Simulation summary

- Sr₃TeS₂ (space group #194): r²SCAN density 4.09 g/cm³, cohesive energy 4.53 eV/atom
- A15 SnZr₃ (space group #223): r²SCAN density 7.28 g/cm³, energy above competing phases 24 meV/atom, cohesive energy 5.48 eV/atom, states at Fermi level 1.00 per eV per atom
- WScC₂ (space group #194): PBE density 9.42 g/cm³, energy above competing phases -59 meV/atom, cohesive energy 7.44 eV/atom, states at Fermi level 0.75 per eV per atom
- Ag₄La₄O₉ (space group #8): r²SCAN density 6.16 g/cm³, energy above competing phases 79 meV/atom, cohesive energy 5.30 eV/atom
- CuFrF₃ (space group #5): r²SCAN density 6.42 g/cm³, energy above competing phases 7 meV/atom
- IrFeTi₂ (space group #225): r²SCAN density 10.03 g/cm³, cohesive energy 5.96 eV/atom, states at Fermi level 0.476 per eV per atom
- ordered GeTe₀.₅Se₀.₅ (space group #160): PBE density 5.62 g/cm³, energy above competing phases 11 meV/atom, cohesive energy 3.27 eV/atom
- ReVCl₆ (space group #148): r2SCAN+U density 4.23 g/cm³, energy above competing phases 95 meV/atom
- NpMnF₆ (space group #11): r²SCAN density 6.96 g/cm³, energy above competing phases 13 meV/atom, cohesive energy 5.18 eV/atom
- AgSbSe₂F₆ (space group #15): r²SCAN density 4.57 g/cm³, energy above competing phases -16 meV/atom, cohesive energy 3.37 eV/atom
- Mo₂Sc₃Rb₅S₁₀ (space group #12): r²SCAN density 3.76 g/cm³, energy above competing phases 57 meV/atom, cohesive energy 4.41 eV/atom
- OsScSr₂O₆ (space group #12): r²SCAN density 6.59 g/cm³, energy above competing phases -100 meV/atom, cohesive energy 6.07 eV/atom
- Zn2SiS4 (space group I-4): r2SCAN+rVV10 density 3.46 g/cm³, cohesive energy 3.79 eV/atom
- Ga₂CdGeAs₄ (space group #121): r2SCAN+rVV10 density 5.47 g/cm³, energy above competing phases 12 meV/atom, cohesive energy 3.24 eV/atom
- Cd₃BiI₃ (space group #160): r2SCAN+rVV10 density 5.66 g/cm³, energy above competing phases 66 meV/atom, cohesive energy 1.95 eV/atom
- LiCu3ZrSe4 (space group P-43m): PBE density 5.00 g/cm³, energy above competing phases 4 meV/atom, cohesive energy 3.94 eV/atom